Simulation summary

Compound; Symmetry; Case; Theory; Formation energy from competing phases (BEEF-vdW) [meV per atom]
Li7TaO6; P1; compare: mixture; BEEF-vdW against the same mixture relaxed again; 14